a-InGaZnO4 (low density, 4.75 g/cc), O atom (bonded to 2 Ga and 1 Zn; 3.16 Å from the defect) at interstitial H (charge +1; as a hydroxyl; nearest metals Ga at 2.4 Å, Ga at 2.6 Å, Zn at 2.7 Å, Zn at 2.9 Å and In at 3.2 Å)
functional: r2SCAN
remark: such values missed their lab check; a learned potential made the glass
C_Q(¹⁷O): 5.21 MHz
EFG asymmetry parameter η: 0.57